First-principles data

HISS predicts that Hf1 O3 Pb1 (space group C2/m, monoclinic) has a largest normal-mode wavenumber at the simulation cell's Brillouin-zone center of 654.1 cm⁻¹.

DFT (LDA) gives Bi1 Sb1 Te5 (space group Cm, monoclinic) a largest normal-mode wavenumber at the simulation cell's Brillouin-zone center of 163.1 cm⁻¹ and a formation energy referenced to the C2/m phases of Sb₂Te₅ and Bi₂Te₅ of 0.770 meV/atom.

DFT-HSE06 predicts that Ag2 Ba1 S2 (space group P-3m1, trigonal) has a largest normal-mode wavenumber at the simulation cell's Brillouin-zone center of 251.5 cm⁻¹.

SevenNet-0 (machine-learned potential) predicts that CoAgTe4 (space group P2/m) has a largest normal-mode wavenumber at the simulation cell's Brillouin-zone center of 189.8 cm⁻¹.

DFT-PBEsol predicts that Cs1 Cu1 Te1 (space group P2₁/m, monoclinic) has a largest normal-mode wavenumber at the simulation cell's Brillouin-zone center of 291.4 cm⁻¹.

r2SCAN+D3(BJ)-ATM predicts that Br2 Cl1 I1 Li4 (space group I-4, tetragonal) has a largest normal-mode wavenumber at the simulation cell's Brillouin-zone center of 377.9 cm⁻¹ and a formation energy referenced to the I-42d phases of Li₂ClBr and Li₂IBr of 7.439 meV/atom.

DFT-r2SCAN predicts that As1 Ba1 Br2 Sb1 Sr3 (space group Pm, monoclinic) has a largest normal-mode wavenumber at the simulation cell's Brillouin-zone center of 155.9 cm⁻¹ and a formation energy referenced to the P2/m phases of Sr₄AsSbBr₂ and Ba₄AsSbBr₂ of 0.514 meV/atom.

DFT-PBEsol predicts that Ga4 O8 Si1 (space group C2/m, monoclinic) has a largest normal-mode wavenumber at the simulation cell's Brillouin-zone center of 840.6 cm⁻¹.

DFT-HSE06 predicts that Mg4 Mo1 O10 Te1 (space group Amm2, orthorhombic) has a largest normal-mode wavenumber at the simulation cell's Brillouin-zone center of 875.8 cm⁻¹.

rVV10 predicts that Si1 Te2 (space group Ibam, orthorhombic) has a largest normal-mode wavenumber at the simulation cell's Brillouin-zone center of 379.8 cm⁻¹.

DFT-r2SCAN gives Bi1 In2 P1 (space group I-42d, tetragonal) a largest normal-mode wavenumber at the simulation cell's Brillouin-zone center of 300.0 cm⁻¹.

r2SCAN+D3(BJ) predicts that Ga1 I1 Te1 (space group P-1, triclinic) has a largest normal-mode wavenumber at the simulation cell's Brillouin-zone center of 258.9 cm⁻¹.

DFT-HSE06 predicts that ordered Zn₀.₅Cd₀.₅N₆ (space group P1, triclinic) has a largest normal-mode wavenumber at the simulation cell's Brillouin-zone center of 2290 cm⁻¹.

DFT-HSE06 gives Bi1 Li2 Rb4 Sb1 (space group Amm2, orthorhombic) a largest normal-mode wavenumber at the simulation cell's Brillouin-zone center of 425.1 cm⁻¹ and a formation energy referenced to the Cmcm phases of Rb₂LiBi and Rb₂LiSb of 0.322 meV/atom.

DFT-r2SCAN predicts that CuAgGa2Br8 (space group C2) has a largest normal-mode wavenumber at the simulation cell's Brillouin-zone center of 275.7 cm⁻¹ and a formation energy referenced to the I-4 phases of CuGaBr₄ and AgGaBr₄ of 2.092 meV/atom.

SevenNet-0 (machine-learned potential) gives Au1 Mn3 N1 (space group P-4m2, tetragonal) (remark: doubtful) a largest normal-mode wavenumber at the simulation cell's Brillouin-zone center of 492.4 cm⁻¹.

AM05 predicts that As1 La2 Nb1 O8 (space group I-4m2, tetragonal) has a largest normal-mode wavenumber at the simulation cell's Brillouin-zone center of 867.3 cm⁻¹.

DFT-r2SCAN predicts that Ag4 S2 Se3 Sn2 Te1 (space group P1, triclinic) has a largest normal-mode wavenumber at the simulation cell's Brillouin-zone center of 291.3 cm⁻¹ and a formation energy referenced to the Cmc21 phases of Ag₂SnSSe₂ and Ag₂SnSTe₂ of 2.238 meV/atom.

DFT-r2SCAN gives K3PbSe3 (space group C2/m) a largest normal-mode wavenumber at the simulation cell's Brillouin-zone center of 207.9 cm⁻¹.

HSE06+D3 predicts that TlHTe (space group P-1) has a largest normal-mode wavenumber at the simulation cell's Brillouin-zone center of 4303 cm⁻¹.

PET-OMAD-S (machine-learned potential) predicts that Ca2IrPtZn (space group Cm) has a largest normal-mode wavenumber at the simulation cell's Brillouin-zone center of 241.8 cm⁻¹.

PET-OMAD-S (machine-learned potential) predicts that Ag2 Ga2 S1 Se3 (space group C2, monoclinic) has a largest normal-mode wavenumber at the simulation cell's Brillouin-zone center of 326.3 cm⁻¹.

r2SCAN+D3(BJ)-ATM gives alpha-PbO2-type SiO₂ a largest normal-mode wavenumber at the simulation cell's Brillouin-zone center of 938.9 cm⁻¹.

DFT-HSE06 gives Ag1 Al2 Li1 Se1 Te3 (space group Cm, monoclinic) a largest normal-mode wavenumber at the simulation cell's Brillouin-zone center of 377.1 cm⁻¹ and a formation energy referenced to the I-42m phases of LiAgAl₂Se₄ and LiAgAl₂Te₄ of 8.537 meV/atom.

DFT-PBEsol predicts that Al6 C3 S2 Te1 (space group C2, monoclinic) has a largest normal-mode wavenumber at the simulation cell's Brillouin-zone center of 691.1 cm⁻¹ and a formation energy referenced to the P-4m2 phases of Al₂CS and Al₂CTe of 29.35 meV/atom.

DFT-HSE06 gives In1 N6 Sc4 Y1 (space group Pm, monoclinic) a largest normal-mode wavenumber at the simulation cell's Brillouin-zone center of 661.6 cm⁻¹ and a formation energy referenced to the P2/m phases of Sc₅InN₆ and Y₅InN₆ of 27.08 meV/atom.

DFT-r2SCAN predicts that Ge1 Hf1 O8 Zr2 (space group I-42m, tetragonal) has a largest normal-mode wavenumber at the simulation cell's Brillouin-zone center of 766.2 cm⁻¹ and a formation energy referenced to the I-42m phases of Zr₃GeO₈ and Hf₃GeO₈ of -1.003 meV/atom.

DFT-PBEsol gives Fr2CsI3Cl6 (space group C2/m) a largest normal-mode wavenumber at the simulation cell's Brillouin-zone center of 264.1 cm⁻¹ and a formation energy referenced to the R-3m phases of FrICl₂ and CsICl₂ of 0.131 meV/atom.

DFT-HSE06 gives Cs2 O2 S2 W1 (space group C2/c, monoclinic) a largest normal-mode wavenumber at the simulation cell's Brillouin-zone center of 924.1 cm⁻¹.

MACE-MPA-0 (machine-learned potential) predicts that As3 Ga2 P1 Si1 Zn1 (space group Cm, monoclinic) has a largest normal-mode wavenumber at the simulation cell's Brillouin-zone center of 416.7 cm⁻¹ and a formation energy referenced to the I-42m phases of ZnGa₂SiAs₄ and ZnGa₂SiP₄ of -0.920 meV/atom.

DFT-PBEsol predicts that S2 Zr1 (space group P2₁/c, monoclinic) has a largest normal-mode wavenumber at the simulation cell's Brillouin-zone center of 395.5 cm⁻¹.

MACE-MPA-0 (machine-learned potential) predicts that Ba1 P2 Zn2 (space group Fmmm, orthorhombic) (remark: doubtful: it relaxed to a cell whose proportions differ from the given one's by over 8%) has a largest normal-mode wavenumber at the simulation cell's Brillouin-zone center of 199.1 cm⁻¹.